Simulation summary

* 2H-aluminum nitride, vacancy–Be complex (Va_N–Be_Al), charge -1, spin 1/2, about Cs symmetry, nucleus: N with 4 Al at 1.88 to 1.91 Å, 1.91 Å from the atom with the most spin, mean of 2 alike: HSE06 principal ¹⁴N hyperfine value (smallest in size) 13.9 MHz, principal ¹⁴N hyperfine value (middle in size) 14.1 MHz, principal ¹⁴N hyperfine value (largest in size) 17.6 MHz, core-polarization part of the isotropic ¹⁴N hyperfine coupling -0.82 MHz